DFT results

According to rev-vdW-DF2, Ge on the Sn site (site 2 of 4) in ordered SnS₁.₅Te₀.₅ [Pm] (1/8 substitution) (remark: doubtful: it includes the strain energy of another functional's geometry) has a substitution energy E_sub of 0.85 eV.

At the r2SCAN level, Ce on the Ti site in rutile TiO₂ (1/8 substitution) shows a substitution energy E_sub of 0.23 eV.

At the LDA level, Bi substituting for Mg in MgIn2SnAs4 [I-42m] (1 in 5) (remark: doubtful: it includes the strain energy of another functional's geometry) shows a substitution energy E_sub of 2.63 eV.

At the PBEsol level, Li substituting for Al in Nb2AlC MAX phase [P63/mmc] (1 in 8) (remark: doubtful) shows a substitution energy E_sub of 1.70 eV.

At the r2SCAN level, Sn on the Al site in AlZnAgSc [F4̄3m] (1/8 substitution) shows a substitution energy E_sub of 0.63 eV.

According to MACE-MPA-0 (machine-learned potential), Bi on the P site (site 3 of 5) in ordered NbAs₀.₁₂₅P₀.₈₇₅ [Amm2] (1/14 substitution) has a substitution energy E_sub of 3.40 eV.

According to r2SCAN+rVV10, Cu on the Ni site in beta1-Ni₃Si (1/24 substitution) (remark: doubtful: it includes the strain energy of another functional's geometry) has a substitution energy E_sub of 0.41 eV.

At the r2SCAN level, Hf on the Nb site in Ir₃NbY₂ [P6₃/mmc] (1/6 substitution) shows a substitution energy E_sub of -0.57 eV.

According to mBEEF, Y on the Ta site in orthorhombic TaLaO₄ (1/4 substitution) (remark: doubtful: it includes the strain energy of another functional's geometry) has a substitution energy E_sub of 2.41 eV.

At the PBEsol level, Zr on the Co site in D019 Co₃Mo (1/18 substitution) shows a substitution energy E_sub of 1.74 eV.

At the r2SCAN level, Al on the Ga site in GaSc₃O [P6₃/mmc] (1/6 substitution) shows a substitution energy E_sub of 0.35 eV.

According to vdW-DF-cx, Ta on the Hf site in FeV₃Hf₂ [R3̄m] (1/8 substitution) (remark: doubtful: it includes the strain energy of another functional's geometry) has a substitution energy E_sub of -0.14 eV.

At the SevenNet-0 (machine-learned potential) level, Ti on the Y site (site 3 of 3) in ordered Mg₀.₅Zn₁.₅Y [P3̄m1] (1/12 substitution) shows a substitution energy E_sub of 0.94 eV.

At the LDA level, Ta on the Mn site in G-phase Al₁₂Mn (1/4 substitution) (remark: doubtful: it includes the strain energy of another functional's geometry) shows a substitution energy E_sub of 0.69 eV.

According to r2SCAN, Hf on the Sc site (site 2 of 5) in ZrSc₁₂Mg₃ [P4/mmm] (1/24 substitution) has a substitution energy E_sub of 0.02 eV.

According to r2SCAN, O on the N site (next to 4 Al and 2 In) in Al₃InSc₂N₆ [Pmm2] (1/24 substitution) (remark: doubtful) has a substitution energy E_sub of -2.24 eV.

At the HSE06 level, Ti on the Ge site in trigonal GeSb₄Te₇ (1/4 substitution) (remark: doubtful: it includes the strain energy of another functional's geometry) shows a substitution energy E_sub of -1.15 eV.

According to SevenNet-0 (machine-learned potential), Zn on the Al site in Al₂Cu₃Ti [P6₃/mmc] (1/12 substitution) has a substitution energy E_sub of 0.35 eV.

At the HSE06 level, Ir on the Cu site in L12 Cu₃Au [Pm3̄m] (1/24 substitution) (remark: doubtful: it includes the strain energy of another functional's geometry) shows a substitution energy E_sub of 0.87 eV.

At the PET-OMat-S (machine-learned potential) level, Ti on the Nb site (next to 2 As and 4 P) in Nb₃TaAs₂P₂ [P1] (1/9 substitution) shows a substitution energy E_sub of -0.29 eV.

At the r2SCAN+rVV10 level, Hg substituting for Bi in GeBi2Te4 [R-3m] (1 in 8) shows a substitution energy E_sub of 0.91 eV.

At the MS0 level, Cd on the In site in ordered In₀.₂₅Ga₀.₇₅ [P4mm] (1/8 substitution) (remark: doubtful: it includes the strain energy of another functional's geometry) shows a substitution energy E_sub of 0.03 eV.

According to r2SCAN, B on the P site (site 2 of 2) in ordered TaAs₀.₄P₀.₆ [P6̄m2] (1/9 substitution) has a substitution energy E_sub of 2.56 eV.

At the PBEsol level, Sb substituting for Al in wurtzite AlN [P63mc] (1 in 36) shows a substitution energy E_sub of 6.50 eV.